{"formula": "tetragonal GaHfTiZn", "sg": "I-4m2, #119", "xc": "HSE06", "elastic Debye temperature [K]": 305.6}
{"formula": "hexagonal AlAsCaO", "sg": "P63mc, #186", "xc": "PET-MAD-S 1.6+D3(BJ) (machine-learned potential)", "bulk modulus [GPa]": 76}
{"formula": "monoclinic HS2Sb", "sg": "C2/m, #12", "case": "+2.4% biaxial strain in the (010) plane, other dimensions held", "xc": "r2SCAN+D3(BJ)", "calculated smallest direct gap [eV]": 1.800}
{"formula": "AlIn3SbAs3", "sg": "Pm", "xc": "r²SCAN", "volume [Å³ per atom]": 28}